r²SCAN+rVV10 run on AgAlS2 (silver aluminium sulfide) (space group No. 156), Sn at the Al position (Sn_Al), 1/9 substitution finished: substitution energy = 2.8 eV
r²SCAN+rVV10 run on Co5Si3 (space group P63/mcm), Cu substituting for Co (8-fold site), 1 in 20 (remark: doubtful: it includes the strain energy of another functional's geometry) finished: substitution energy = 0.6 eV
r2SCAN meta-GGA run on fergusonite lutetium tantalate (space group No. 15), Ru at the Lu position (Ru_Lu), 1/4 substitution finished: substitution energy = 9.7 eV
PET-MAD-S 1.6 (machine-learned potential) run on rhombohedral BaBiO3 (space group R-3), Zr substituting for Bi (site 1 of 2), 1 in 8 finished: substitution energy = -7.5 eV
HSE06 hybrid DFT run on Hf3Zr4TiN8 (space group R-3m), Se substituting for N (next to 3 Hf and 3 Zr), 1 in 16 finished: substitution energy = 5.0 eV
PET-MAD-S 1.6 (machine-learned potential) run on Ca6AuZn5 (space group No. 12), Mg at the Zn position (Mg_Zn) (next to 8 Ca), 1/15 substitution finished: substitution energy = 0.5 eV
DFT (PBEsol) run on V7Ni6 (space group R-3m), Nb substituting for V (6-fold site), 1 in 28 finished: substitution energy = 0.6 eV
PET-MAD-S 1.6 (machine-learned potential) run on Ti5Si3 (pentatitanium trisilicide) (space group No. 193), In at the Si position (In_Si), 1/12 substitution finished: substitution energy = 2.2 eV
r2SCAN meta-GGA run on CsCu3S2 (space group No. 164), Se at the S position (Se_S), 1/12 substitution finished: substitution energy = 0.4 eV
DFT (PBEsol) run on L12 NbRu3, Cd at the Nb position (Cd_Nb), 1/8 substitution (remark: doubtful) finished: substitution energy = 2.9 eV
MS0 run on In3P2Sb (space group No. 8), Ga at the In position (Ga_In) (site 1 of 6), 1/18 substitution (remark: doubtful: it includes the strain energy of another functional's geometry) finished: substitution energy = 0.1 eV
DFT-LDA run on MgLa2Zn3In4 (space group C222), Cd substituting for In (site 2 of 3), 1 in 12 (remark: doubtful: it includes the strain energy of another functional's geometry) finished: substitution energy = 0.2 eV